Computed values

When In-site Os in c-In₂O₃ (charge +1, spin 1, on the In site with 6 O at a mean 2.18 Å, about Ci symmetry, nucleus: In with 6 O at 2.12 to 2.22 Å, 3.83 Å from the atom with the most spin, mean of 4 alike) is calculated with DFT-HSE06 (remark: rough, as it's sensitive to the k-mesh; the isotropic part lacks core polarization), the isotropic ¹¹⁵In hyperfine coupling a is 6.68 MHz and the axial ¹¹⁵In hyperfine coupling b (A∥ = a + 2b) is 0.53 MHz.

When a Si vacancy near the interface of HfO₂/SiO₂ on (001)-oriented Si (4.4 Å into the Si from interface 1, the upper (001) face of Si against SiO2, at a site bonded to 4 Si) is calculated with DFT-r2SCAN (remark: one site in one model; a metastable level in HSE06; a nearby site is lower; a lower state of another sort isn't counted; a broken-symmetry spin state; the same calculation in HSE06 missed its lab check), the transition level above valence band of Si (+1/0) is 0.14 eV.

When a pair made of H at an interstitial site and Al-site Ga in corundum (Al₂O₃) (net spin 0 μB at charge -1 and 1 μB at charge -2) is calculated with DD-r²SCAN + one-dimensional multiphonon theory with HSE06 coupling (remark: from an extrapolated curve; such values missed their lab check badly, and real capture can be far faster), the direct multiphonon capture cross-section at 300 K (electron capture at charge -1) is 9e-17 cm².

When Al(C₂H₅)₂I* on Al/Cu-terminated η2-CuAl(001), Miller indices in the b < c < a setting is calculated with optB88-vdW//rev-vdW-DF2 (remark: the same calculation in rev-vdW-DF2 missed its lab check), the adsorption energy (negative if bound) is -1.98 eV and the formation energy (against Al(s), CH4(g), HI(g) and H2(g)) is -0.37 eV.

When an ordered monolayer of the phosphonic acid C11H23O3P (R-PO(OH)2 → RPO3H* + ½ H2, R = undec-10-enyl) on clean Al(111) single-crystal surface is calculated with BEEF-vdW on rev-vdW-DF2 geometries (remark: not checked against measurements; a thicker slab binds a little more weakly; a small difference, which magnifies errors), the reaction energy per added molecule (on going from 3.63 to 4.15 per nm², negative if favourable) is -2.8 eV and the reaction energy per added molecule (on going from 4.15 to 4.84 per nm², negative if favourable) is -1.6 eV.

We ran r²SCAN+rVV10 on a freestanding Hf₀.₅Zr₀.₅O₂ membrane with (010) faces and 6 cation layers, derived from the antipolar orthorhombic Pbca polymorph (indexed on a 10.0 × 5.2 × 5.1 Å cell, Hf and Zr in alternate planes, at +1.5% biaxial strain, bare) (remark: not checked against measurements; it may have no barrier to the lower form; only metastable) and found that its surface stress along the cell's 5.14 Å edge (positive if tensile) is -2.22 N/m, its surface stress perpendicular to the cell's 5.14 Å edge (positive if tensile) is -3.87 N/m and its magnitude of the shear surface stress along the cell's 5.14 Å edge is 0.00 N/m.

We ran DFT-HSE06 on O-vacancy defect in a-In-Ga-Zn-O of metal composition In:Ga:Zn = 2:1:2 (atomic) (161-atom sample no. 1) (remark: a learned potential made the glass; not checked against measurements; the RPA puts such levels lower in energy) and found that its transition level below conduction band (+2/0, between each charge's most stable site) is -0.62 eV.

When an O atom (bonded to 3 Ga at 1.84 to 1.92 Å; 1.3 Å into the β-Ga2O3 from the interface) in a stack of amorphous SiO2 on β-Ga2O3(001) is calculated with r²SCAN ΔSCF on HSE06 geometries (remark: atoms' shifts narrowly missed their lab check; one small model of the interface), the core-level O 1s binding-energy shift (relative to the mean line inside the β-Ga2O3) is 0.21 eV.

We ran r²SCAN + one-dimensional multiphonon theory with HSE06 coupling on a pair made of a vacancy on the Zn sublattice and Zn-site Ag in wurtzite OZn (net spin 1 μB at charge -2 and 0 μB at charge -3) (remark: the pair isn't bound at some charges; one charge would lose its carrier to a band; from an extrapolated curve; other routes probably dominate; depends on where the coupling is taken; such values missed their lab check badly, and real capture can be far faster) and found that its direct multiphonon capture cross-section at 300 K (hole capture at charge -3) is 1.9e-17 cm².

We ran RPBE+D4 on substitutional Cu (for Al) at the NiAl(110)‖BLG coincidence interface (one solute atom per 1.04 nm², matched at 9:20 surface cells, rotated by 30°, graphene strained by 0.8% and -1.2%) (remark: the same calculation in r2SCAN missed its lab check; an idealized interface, with no sites tried inside the graphene) and found that its Rice-Wang change in the work of separation per solute atom (negative if embrittling) (solute on the NiAl fracture surface) is -0.02 eV.

When As-site I in gallium aluminum arsenide (Ga₇AlAs₈) (space group F4̄3m) (an ordered alloy, on the 16e site with 1 Al + 3 Ga neighbours at a mean 2.45 Å, with the pure elements as reservoirs) is calculated with DFT-HSE06 (remark: not checked against measurements), the formation energy with Fermi level in mid gap is 1.77 eV, the most stable charge with Fermi level in mid gap is 2 e, the formation energy with Fermi level at valence band top (charge +2) is 0.29 eV and the formation energy with Fermi level at valence band top (charge 0) is 3.13 eV.

When H at an interstitial site in galena (PbS) (space group Fm3̄m) is calculated with r²SCAN+rVV10 with HSE06 band edges (remark: this method missed its lab check), the highest stable charge is 1 e and the lowest stable charge is -1 e.

When an O atom (bonded to 2 In and 2 Zn; to 2 In and 1 Zn without the defect; 3.04 Å from the defect) at two interstitial H from a split H2 (charge 0; as one H on metal and a hydroxyl; the metals nearest to either H are Zn at 1.6 Å, Ga at 2.5 Å, Zn at 2.5 Å, Ga at 3.2 Å and In at 3.7 Å) in InGaZnO₄ in a low-density amorphous state at 4.75 g/cm³ is calculated with LAK on r²SCAN geometries (remark: such values missed their lab check; a learned potential made the glass; the sign means little, as η is near 1), the quadrupole coupling C_Q of ¹⁷O is -2.10 MHz.

We ran r²SCAN+rVV10 on the band of the antisymmetric Si-O stretch of O bonded to two Si (one mode per cell) at the reacting site after the step O-H* + SiMe3(NMe2) → O-SiMe3* + HNMe2 on α-quartz SiO₂(0001) with a geminal silanol density of 9.7 nm⁻² (1.4 nm² cell) (remark: such values missed their lab check in r2SCAN+rVV10; the product may have lower forms) and found that its harmonic wavenumber is 1028 cm-1 and its harmonic wavenumber with D in place of H is 1028 cm-1.

When CoCp2 adsorbed on Co/Si-terminated CoSi(100) precovered with 2.6 N(CH3)2 per nm² (1.56 nm² cell) is calculated with rev-vdW-DF2, the shortest bond from adsorbate C to surface Co is 2.19 Å, the longest Co-C bond length within the adsorbate is 2.19 Å and the longest C-C bond length within the adsorbate is 1.46 Å.

When the aqueous cleavage of the Si-Ge bond of Si(GeH3)(OH)2-GeH3 (a cluster model of SiGe) by water (4 further explicit waters, in pure water, associative path) is calculated with PBE0-D3(BJ)/SMD//B3LYP-D4 (remark: this method missed its lab check), the Gibbs energy of the reactant complex relative to the separated reactants (25 °C) is 11.1 kJ/mol, the Gibbs energy of the first transition state relative to the separated reactants (Si-O forms, 25 °C) is 61.6 kJ/mol, the Gibbs energy of the first intermediate relative to the separated reactants (adduct, 25 °C) is 56.9 kJ/mol, the Gibbs energy of the second transition state relative to the separated reactants (Si-Ge breaks and H transfer, 25 °C) is 67.1 kJ/mol, the Gibbs energy of the second intermediate relative to the separated reactants (with the bond broken and a new group on the center, 25 °C) is 45.9 kJ/mol and the Gibbs energy of the product complex relative to the separated reactants (25 °C) is -63.8 kJ/mol.

We ran DFT-r2SCAN on O-site Cl in amorphous In-Ga mixed oxide ([In]:[Ga] = 1:5) (at an O site originally bonded to Ga at 1.87 Å, Ga at 1.91 Å, Ga at 1.92 Å) (remark: a learned potential made the glass; not checked against measurements; one site in one model; includes a lasting rearrangement of the glass) and found that its Fermi level, counted upwards from the conduction band minimum, at which the ion takes two electrons and parts into a neutral O vacancy and a distant ion (charge +1) is 0.50 eV.

When gaseous RhCp(C2H4)2 (name: (cyclopentadienyl)bis(ethylene)rhodium) is calculated with binary-encounter-Bethe (BEB) theory on G0W0 levels//ωB97X-D3(BJ) (remark: not checked against measurements), the peak total electron-impact ionization cross section is 31.8 Å² and the electron energy at the peak of the ionization cross section is 70 eV.

When CO on Al/Rh-terminated RhAl(110) with 11.9 preadsorbed Al atoms/nm² (1.01 nm² cell) is calculated with RPBE//rev-vdW-DF2 (remark: the same calculation in rev-vdW-DF2 missed its lab check on clean surfaces; the surface itself rearranges), the adsorption energy (negative if bound) is -0.08 eV and the change in adsorption energy from the clean surface (positive if weaker) is 1.45 eV.

We ran RPBE//rev-vdW-DF2 on the reaction W(CH₃)₆* → W(CH₃)₅* + CH₃* on Si-terminated tetragonal WSi₂(112) precovered with 7.2 H per nm² (1.24 nm² cell) (remark: the reactant is unbound in this method, so this means little) and found that its activation barrier from the adsorbed reactant is 0.53 eV.

When GaAlAs2 (P-4m2) with Mg on 6.25% of the Al sites (6.8×10²⁰ cm⁻³) (ordered alloy, periodic array of neutral dopants, at the undoped r2SCAN lattice, no spin-orbit coupling) is calculated with TASK on r²SCAN geometries (remark: not checked against measurements), the Fermi level below the valence band edge is 0.180 eV and the Fermi level below the conduction band edge is 2.149 eV.

When InGaZnO₄ (R3m) doped with tungsten to 4.9×10²⁰ atoms/cm³ (4% of the gallium sites) (crystal with Ga and Zn in separate layers, periodic array of neutral dopants, at the undoped r2SCAN lattice, site symmetry 3m, no spin-orbit coupling) is calculated with LAK on r²SCAN geometries (remark: not checked against measurements; another form is close in energy, and other methods may prefer it), the dopant scattering potential for electrons (rms matrix element times cell volume, between states 0.50 Å⁻¹ apart and 0.80 eV from the band edge) is 8 eV Å³.

We ran DFT-r2SCAN on a pair made of H at an interstitial site and Si-site Al in 4H-CSi (space group P6₃mc) (on the quasi-cubic site of Si, net spin 1 μB at charge -1 and 0 μB at charge -2) (remark: one charge is never the lowest (negative U); the pair isn't bound at some charges; such values missed their lab check) and found that its relaxation energy (charge -1, from the geometry of charge -2) is 0.58 eV, its Huang Rhys factor (charge -1, from the geometry of charge -2) is 8.8, its effective phonon energy (charge -1, along the -1/-2 configuration coordinate) is 61 meV, its relaxation energy (charge -2, from the geometry of charge -1) is 0.72 eV, its Huang Rhys factor (charge -2, from the geometry of charge -1) is 9.4 and its effective phonon energy (charge -2, along the -1/-2 configuration coordinate) is 72 meV.

We ran CCSD(T)//ωB97X-D3(BJ) on gaseous NbEtF4 (name: ethyltetrafluoroniobium) (remark: not checked against measurements) and found that its vertical ionization energy is 10.83 eV, its adiabatic ionization energy is 9.41 eV, its vertical electron affinity is 0.94 eV, its adiabatic electron affinity is 1.66 eV and its anion vertical detachment energy is 2.15 eV.

We ran binary-encounter-Bethe (BEB) theory on G0W0 levels//ωB97X-D3(BJ) on gaseous Ni(CO)4 (name: tetracarbonylnickel) (remark: not checked against measurements) and found that its electron-impact ionization rate coefficient (Maxwellian electrons, kT = 2 eV) is 3.6e-16 m³/s, its electron-impact ionization rate coefficient (Maxwellian electrons, kT = 3 eV) is 2.4e-15 m³/s, its electron-impact ionization rate coefficient (Maxwellian electrons, kT = 5 eV) is 1.5e-14 m³/s and its electron-impact ionization rate coefficient (Maxwellian electrons, kT = 10 eV) is 8.4e-14 m³/s.

When the aqueous cleavage of the Si-N bond of Si(OH)2F-NHSiH3 (a cluster model of silicon nitride) by OH⁻ with N(CH3)4⁺ (3 further explicit waters, etchant at 1 mol/L, its parts already together, associative path) is calculated with ωB97M-V/C-PCM//B3LYP-D4 (remark: this method missed its lab check), the Gibbs energy of the reactant complex relative to the separated reactants (25 °C) is -37.2 kJ/mol, the Gibbs energy of the first transition state relative to the separated reactants (Si-O forms and 2 H transfers, 25 °C) is 9.3 kJ/mol, the Gibbs energy of the first intermediate relative to the separated reactants (adduct, 25 °C) is -33.9 kJ/mol, the Gibbs energy of the second transition state relative to the separated reactants (H transfer, 25 °C) is 2.6 kJ/mol, the Gibbs energy of the second intermediate relative to the separated reactants (adduct, 25 °C) is -4.5 kJ/mol and the Gibbs energy of the third intermediate relative to the separated reactants (adduct, 25 °C) is -4.5 kJ/mol.

When interstitial oxygen near the interface of a HfO₂/SiO₂ stack on Si₀.₇₅Ge₀.₂₅(001) strained to the Si lattice (0.9 Å into the amorphous SiO2 from interface 1, the upper (001) face of Si0.75Ge0.25 against SiO2, bonded to 2 Si at charge 0, bonded to 2 Si at charge -2) is calculated with DFT-HSE06 (remark: one site in one model; one charge is only metastable; its rebonding leaves an atom further out short of a bond; the defect moves or rebonds away from this site; not converged with the cell's size; its depth differs with its charge; this method missed its lab check), the transition level above valence band of Si0.75Ge0.25 (-1/-2) is -1.53 eV, the transition level below conduction band of Si0.75Ge0.25 (-1/-2) is 2.44 eV, the transition level above valence band of amorphous SiO2 (-1/-2) is 2.62 eV, the transition level below conduction band of amorphous SiO2 (-1/-2) is 4.85 eV, the transition level above valence band of amorphous HfO2 (-1/-2) is 1.92 eV and the transition level below conduction band of amorphous HfO2 (-1/-2) is 3.63 eV.

We ran RPBE ΔSCF on r²SCAN+rVV10 geometries on an O atom (bonded to C, and to 2 Mo of the surface) of intact adsorbed HCHO on uncovered (110) face of molybdenum (coverage 0.89 per nm²) and found that its core-level O 1s binding energy (from the Fermi level, calibrated to one measured line) is 531.26 eV.

We ran DFT-r2SCAN on wurtzite-structure CdSe (P6₃mc) with an Br concentration of 1.1×10²¹ cm⁻³, i.e. 6.25% of the Se replaced (periodic array of neutral dopants, at the undoped r2SCAN+rVV10 lattice, no spin-orbit coupling) (remark: not checked against measurements) and found that its Fermi level above the conduction band edge (undoped host with as many electrons in jellium) is 1.508 eV.

When interstitial Ag near the a-Al₂O₃/a-InGa₃Zn₂O₈ interface (1.5 Å into the amorphous InGa3Zn2O8 from interface 2, bonded to 4 O at charge +3, bonded to 3 O + 1 Zn at charge +1) is calculated with DFT-r2SCAN (remark: one site in one model; the glass itself may hold the carrier; includes a wider rearrangement of the stack; the defect moves or rebonds away from this site; not converged with the cell's size), the transition level above valence band of amorphous InGa3Zn2O8 (+3/+2) is 0.13 eV and the transition level above valence band of amorphous InGa3Zn2O8 (+2/+1) is 0.11 eV.

When the reaction Si-O + CH3OH → Si-OCH3 + H-O of one molecule with one Si-O bond in BPSG with an atomic ratio B:P:Si = 3:2:14 (modeled as Si₂₈B₆P₄O₇₅) (mean over 3 typical bonds) is calculated with PBE0-D3(BJ) on r²SCAN+rVV10 geometries (remark: the same calculation in r2SCAN+rVV10 missed its lab check on reaction energies; the glass is a bond-switching model), the reaction energy (from the free gas and the empty glass, negative if favourable) is 0.57 eV.

We ran harmonic transition-state theory on optB88-vdW//rev-vdW-DF2 on RuCl₂(CO)₃(a) → RuCl(CO)₃(a) + Cl(a) on Al-terminated RuAl(100) predosed to a coverage of 13.0 H atoms/nm² (1.07 nm² cell) (remark: the same calculation in rev-vdW-DF2 missed its lab check on clean surfaces' barriers; the layer rearranges into a higher form than its reference, and a lower one may exist; any barrier to entering the layer is left out; may be too fast, as any rise to the separated fragments isn't counted) and found that its log10 of the reaction probability per collision from the gas (300 °C, if the layer doesn't block it) is 0.0.